{"formula": "bare TiN(100)", "case": "reaction Ru(chd)(CO)3 → C9H7O3Ru* + H* (by C-H scission, on the surface's metal atoms; Ru(chd)(CO)3 = tricarbonyl(1,3-cyclohexadiene)ruthenium) at a full inhibitor layer of aniline (bound by aniline → C6H6N* + ½ H2; 4.5 per nm²), less one molecule per cell,, 1.78 nm² cell", "xc": "r2SCAN+rVV10", "remark": "not checked against measurements; from a constrained structure, not a true saddle", "transition-state energy relative to the separated reactants [eV]": 1.83, "ETS − EIS, with the adsorbed state as initial state (IS) [eV]": 2.43, "ΔETS, inhibited minus uninhibited surface, each at its best site [eV]": 2.18}
{"formula": "bare W(110) surface", "case": "reaction Mo(cht)(CO)3 → C10H7MoO3* + H* (by C-H scission; Mo(cht)(CO)3 = tricarbonyl(cycloheptatriene)molybdenum) at a full inhibitor layer of butanal (bound by butanal → C4H7O* + ½ H2; 4.0 per nm²), less one molecule per cell,, cell footprint 1.48 nm², gas pressure set to 10 Pa", "xc": "transition-state theory on rev-vdW-DF2//r2SCAN+rVV10", "remark": "not checked against measurements; assumes that the H is carried off; no path to this product was searched; the inhibitors move aside, over an unknown barrier; with estimated vibrations", "log10(r_net / s⁻¹) per site at 150 °C, competing reactions neglected": -19.4, "log10(r_net / s⁻¹) per site at 250 °C, competing reactions neglected": -13.2, "log10(r_net / s⁻¹) per site at 350 °C, competing reactions neglected": -8.9}
{"formula": "bare Cu(111) surface", "case": "reaction [C4H9S]* + AlH3(NMe3) → H* + [C4H9S]AlH2(NMe3) (AlH3(NMe3) = trihydrido(trimethylamine)aluminium) at a full inhibitor layer of butanethiol (bound by BuSH → C4H9S* + ½ H2; 6.1 per nm²), less one molecule per cell,, cell footprint 1.48 nm², gas pressure set to 10 Pa", "xc": "transition-state theory on r2SCAN+rVV10", "remark": "not checked against measurements; from a constrained structure, not a true saddle; the top may be a constrained point on the way into the layer; with estimated vibrations", "log10(r_net / s⁻¹) per site at 150 °C, competing reactions neglected": -0.2, "log10(r_net / s⁻¹) per site at 250 °C, competing reactions neglected": -0.3, "log10(r_net / s⁻¹) per site at 350 °C, competing reactions neglected": -0.2}
{"formula": "α-cristobalite SiO2(101) with 4.9 NH2 per nm²", "case": "reaction N-H* + MoOCl4 → N-MoOCl3* + HCl, 1.63 nm² cell, gas at 10 Pa", "xc": "transition-state theory on HSE06-D3(BJ)//r2SCAN+rVV10", "remark": "r2SCAN+rVV10 missed its lab check on sticking probabilities; the adsorbed by-product has given its proton to another atom; the slab has a lower form; the surface is metastable, as it has a lower form", "log10(k_−1/s⁻¹) for the reverse step at 250 °C": 3.3}